Computed values

- α-cristobalite SiO2(101) with 4.9 ≡Si-OH per nm² (one OH per surface Si bearing it), etch step (*NH)(*O)2SiF + HF(g) + HF(g) → (*O)2SiF2···*NH2 + HF(g) (HF adding across the Si-N back bond, with a second HF as the proton's relay; NH in place of one of the site's O neighbours), surface unit cell of 1.63 nm²: r²SCAN+rVV10 (remark: not checked against measurements; a better way to the gas may need less) product desorption energy 0.53 eV